Calculated properties

Formula & Space group & System & Functional & Remark & Result \\
\hline
Ga$_2$PbZnBa & Imm2 & - & PET-OMAD-S (machine-learned potential) & - & ΔH$_f$ -0.35 eV atom⁻¹ \\
GdNiGe & P63/mmc & - & PET-OMat-S (machine-learned potential) & doubtful: it relaxed to a cell whose proportions differ from the given one's by over 8% & Voigt–Reuss–Hill shear modulus 27.23 GPa; VRH Young's modulus 73.50 GPa; C$_{11}$ 137.4 GPa; C$_{12}$ 86.35 GPa; C$_{13}$ 67.88 GPa; C$_{33}$ 75.80 GPa \\
ZrAl$_2$BaO$_6$ & P4/mmm & - & G0W0+BSE & - & refractive index at 589 nm including excitonic effects 2.338 \\
PtWSe4 & C2/m & - & SCAN+rVV10 & doubtful: it includes the strain energy of another functional's geometry & ΔH$_f$ -0.18 eV atom⁻¹ \\
Rh$_5$Ta$_3$ & Cmmm & +1.2% biaxial strain in the (010) plane & PET-OMat-S (machine-learned potential) & - & average volume per atom 15.6 A^3/atom \\
NbTiN & P4/nmm & - & optB86b-vdW & - & ΔH$_f$ -1.24 eV atom⁻¹ \\
SnTe & - & two-dimensional crystal & DFT (r2SCAN) & - & reciprocal of the direction-averaged inverse hole effective mass 0.059 mₑ \\
AgLiSiSSe$_2$ & P2$_1$ & - & DFT (PBEsol) & - & theoretical E$_{gap}$ 1.84 eV \\